When BaZrO3 (Pm-3m, #221) (cubic perovskite, uniaxial tensile stress along [100], all other stress components zero) is calculated with RPBE (remark: past the first instability in r2SCAN), the σ_true at 5% tensile strain is 8.96 GPa, the σ_true at 7.5% tensile strain is 11.8 GPa, the σ_true at 10% tensile strain is 13.9 GPa, the σ_true at 12.5% tensile strain is 15.3 GPa, the σ_true at 15% tensile strain is 16.2 GPa and the σ_true at 17.5% tensile strain is 16.7 GPa.
We ran r²SCAN on InAs (F-43m) (under a constant hydrostatic pressure of 8 GPa, in tension along [111], other stresses relaxed, stress and strain counted from the hydrostatic state) and found that its σ_true at 15% tensile strain is 15.7 GPa, its σ_true at 17.5% tensile strain is 17.4 GPa, its σ_true at 20% tensile strain is 18.6 GPa, its σ_true at 22.5% tensile strain is 19.2 GPa, its σ_true at 25% tensile strain is 19.3 GPa and its σ_true at 27.5% tensile strain is 19.0 GPa.
We ran PBEsol on AlAs (F-43m, #216) (uniaxial strain ⊥ (110), zero transverse strain) and found that its σ_true at 1.2% tensile strain is 1.55 GPa, its σ_true at 3% tensile strain is 3.73 GPa, its σ_true at 6% tensile strain is 6.91 GPa, its σ_true at 9% tensile strain is 9.58 GPa, its σ_true at 12% tensile strain is 11.7 GPa and its σ_true at 15% tensile strain is 13.4 GPa.
We ran r²SCAN on RuSi (Pm-3m, #221) (tensile axis ∥ [221], all other σij = 0) (remark: past the first instability in r2SCAN) and found that its σ_true at 22.5% tensile strain is 22.7 GPa, its σ_true at 25% tensile strain is 22.6 GPa, its σ_true at 27.5% tensile strain is 22.3 GPa and its σ_true at 30% tensile strain is 21.9 GPa.
We ran PBEsol on Ni3Al (Pm-3m, #221) (Cu3Au-type (L1_2), tensile loading in the [100] direction, zero transverse and shear stresses) (remark: past the first instability in PBEsol) and found that its σ_true at 12.5% tensile strain is 20.3 GPa, its σ_true at 15% tensile strain is 24.0 GPa, its σ_true at 17.5% tensile strain is 27.5 GPa, its σ_true at 20% tensile strain is 30.7 GPa, its σ_true at 22.5% tensile strain is 33.4 GPa and its σ_true at 25% tensile strain is 35.6 GPa.
When InN (P63mc) (wurtzite structure, in tension along [2-1-10], other stresses relaxed) is calculated with RPBE, the σ_true at 1% tensile strain is 1.43 GPa, the σ_true at 2.5% tensile strain is 3.47 GPa, the σ_true at 5% tensile strain is 6.67 GPa, the σ_true at 7.5% tensile strain is 9.58 GPa, the σ_true at 10% tensile strain is 12.1 GPa and the σ_true at 12.5% tensile strain is 14.3 GPa.
We ran RPBE on MgAl2O4 (Fd-3m, #227) (spinel-type structure, tensile loading in the [111] direction, remaining stresses relaxed to zero) and found that its σ_true at 1% tensile strain is 3.27 GPa, its σ_true at 2.5% tensile strain is 8.08 GPa, its σ_true at 5% tensile strain is 15.7 GPa, its σ_true at 7.5% tensile strain is 22.8 GPa, its σ_true at 10% tensile strain is 29.1 GPa and its σ_true at 12.5% tensile strain is 34.2 GPa.
When Ru (Fm-3m, #225) (uniaxial tension along [111] superimposed on a constant hydrostatic tensile stress of 2 GPa, other stress components relaxed, stress and strain relative to the hydrostatic state) is calculated with RPBE, the σ_true at 1% tensile strain is 5.13 GPa and the σ_true at 2.5% tensile strain is 12.3 GPa.